Simulation summary

[GGA-PBE] Au6 Mo1 Pt6 W3 (#107) (remark: doubtful: the cell and its end members may not have kept one structure): alloy formation enthalpy from the P4mm parent compounds Mo2Pt3Au3 and W2Pt3Au3 = 3.620 meV per atom